formula; space group; system; measured; theory; remark; result
IrLa₆Te₂; P-62m, No. 189; -; -; r2SCAN; -; formation energy -1.03 eV per atom
Co₂Pt; C2/m, No. 12; (100) facet, 11.6 Å film; -; PBEsol; -; net magnetic moment 1.34 μB per atom
BiC₂Y₄Zn; P-6m2, No. 187; -; -; PBEsol; without LO-TO splitting; highest zone-center phonon frequency 429 cm⁻¹
Ti3MoRu2; P4/mmm; -; -; LDA; doubtful: it includes the strain energy of another functional's geometry; formation energy -0.51 eV per atom
CHf₂Ru₆; Fm-3m, No. 225; (111) facet, 18.3 Å film; -; MS1; doubtful: it includes the strain energy of another functional's geometry; surface energy 2.78 J/m²
zincblende MgSe; -; Ca replacing Mg, 1 in 27; undoped MgSe (zinc blende, F-43m): band gap 4.05 eV (300 K); B3LYP; -; "computed widest gap near the Fermi level 4.102 eV; computed gap between filled and empty levels 4.102 eV"
ordered HgSe₀.₅Te₀.₅; Pmn2₁, No. 31; (010) facet, 9.0 Å film; -; TASK; -; electron affinity 4.11 eV
CNb₂; P-3m1, No. 164; Al replacing Nb, 1 in 18; -; LDA; doubtful: it includes the strain energy of another functional's geometry; substitution energy 1.13 eV
Ba₃O₅V; I4/mcm, No. 140; -; -; WC; -; computed gap between filled and empty levels 0.000 eV
B₂Ta₂W; -; film, in (100) orientation,, about 12 Å thick (on the ordered crystal's own axes), with Ti for the outermost Ta; -; PBEsol; -; "mean distance to the nearest neighbour 2.167 Å; height between the outermost atoms 10.93 Å; distance from a replaced site to the nearest atom of the rest of the film 2.290 Å"
AlGaMgSSe₂Te; P1, No. 1; -; -; r2SCAN; -; volume 26.4 Å³ per atom
Br₆NaTa; C2/m, No. 12; -; -; HSE06+D3; -; computed band gap 2.93 eV
ordered Sn₀.₀₆₂₅Ge₀.₀₆₂₅Si₀.₈₇₅; R3m, No. 160; neutral Si vacancy (site 14 of 14), 48-atom cell; -; mBEEF; -; computed gap between filled and empty levels 0.000 eV
2H-Te₂W; -; -; -; rVV10; -; volume 26.6 Å³ per atom
thortveitite-type Mn₂O₇P₂; -; Au replacing Mn, 1 in 8; -; r²SCAN+rVV10; "not the ground state; doubtful: the moment doesn't fit the electron count, so bands are partly filled on this k-mesh"; "net spin moment of the cell 35.66 μB; largest spin moment on one atom 4.403 μB"
AlNaPo₂; I4/mcm, No. 140; (101) facet, 10.7 Å film; -; HSE06; -; electron affinity 3.40 eV